DFT results

Sc₄PbAsTe₂ (P2/m) was studied in r²SCAN, where its heat of formation equals -1.2 eV per atom.